First-principles data

Calculations on a (110) slab of Sr2MgZn intermetallic (about 14 Å thick (on the ordered crystal's own axes)) with HSE yield a work function Φ of 2.71 eV.